Calculated properties

crystal  space group  case  functional  remark  result  expt.
ZB GaAs  -  -  optB86b-vdW  -  formation energy -0.33 eV per atom  formation enthalpy -71 kJ/mol (298 K)
TiV2O4  Fd-3m  -  r²SCAN+U  -  largest atomic moment 2.13 μB; magnetisation 0.00 T; lead of parallel spins over the best other order -210 meV per magnetic atom  -
Mn$_{3}$Os$_{13}$  Amm2, orthorhombic  -  r²SCAN  -  mean energy of a set of vacancies 2.61 eV  -
hexagonal InPt2Tb  P6_3/mmc  -  r²SCAN  -  formation energy -1.09 eV per atom  -
PrPdCd  P-62m, hexagonal  H interstitial defect  r²SCAN  4f moments left out  binding energy of one added H atom 0.31 eV; volume that one added H atom takes up 3.8 Å³; change of the cell's net moment with one H atom added 0.00 μB  -
Cu$_{2}$SnSe$_{2}$S  Cmc2$_{1}$, orthorhombic  -  HSE06+D3  -  computed band gap 0.70 eV  -
HfSi$_{2}$O$_{6}$  C2/c, monoclinic  -  a search for hops corrected in HSE06 (with a learned potential, which alone relaxed some or all structures)  -  migration barrier for interstitial Cu along the easiest path, by HSE06 0.516 eV  -
BaC$_{2}$O$_{2}$N$_{2}$  R-3c, rhombohedral  gap: HSE06, wavelength: 589, thickness: 500  r²SCAN+rVV10 with independent particles and HSE06's gap, where absorption reaches 1 per μm  by direct transitions alone, 0.04 eV above the indirect gap  photon energy at which absorption reaches 1 per μm 6.05 eV  -